formula & symmetry & case & method & result \\
\hline
CdHg2ZnTe4 & I-4 & In substituting for Cd, 1 in 4 & DFT (PBEsol) & unit-cell parameter a 6.422 Å; cell length c 12.80 Å; average distance from the impurity site to the 4 nearest atoms 2.853 Å; volumetric strain based on volume per atom 1.143 % \\
Ga$_{2}$NP & P$\bar{4}$m2, no. 115 & $\mathrm{O_{N}}$, 1 out of 8 & DFT (PBE) & unit-cell parameter a 3.591 Å; cell length c 4.999 Å; average distance from the impurity site to the 4 nearest atoms 2.183 Å; volumetric strain based on volume per atom 0.792 % \\
GaGeTe & - & isolated sheet & DFT (PBE) & unit-cell parameter a 4.116 Å; thickness between the outermost atoms 8.307 Å \\
CdHgZnTe$_{3}$ & P3m1, no. 156 & $\mathrm{In_{Hg}}$, -2.4% biaxial strain in the (0001) plane (indexed on the ordered cell), 1 in 4 & DFT (PBEsol) & unit-cell parameter a 4.386 Å; cell length c 11.37 Å; average distance from the impurity site to the 4 nearest atoms 2.823 Å; volumetric strain based on volume per atom 1.217 % \\
ordered Hf$_{0.5}$Ti$_{0.5}$O$_{2}$ & Pmn2$_{1}$, no. 31 & $\mathrm{N_{O}}$ (site 1 of 4), 1 out of 16 & DFT (PBEsol) & unit-cell parameter a 3.903 Å; lattice constant b 6.240 Å; cell length c 9.170 Å; average distance from the impurity site to the 3 nearest atoms 2.049 Å; volumetric strain based on volume per atom 0.461 % \\
TiNbO$_{4}$ & Cmmm, no. 65 & - & DFT (PBEsol) & unit-cell parameter a 6.623 Å; lattice constant b 6.760 Å; cell length c 2.954 Å; D$_{calc}$ 5.143 g/cm³; mean nearest-neighbour (NN) spacing 1.981 Å; minimum interatomic distance 1.969 Å \\
MnVO4 & Pmn21 & - & DFT (PBE) & unit-cell parameter a 2.865 Å; lattice constant b 9.339 Å; cell length c 4.769 Å \\
GaAl$_{2}$N$_{3}$ & P3m1, no. 156 & - & DFT (PBEsol) & unit-cell parameter a 3.125 Å; cell length c 7.655 Å \\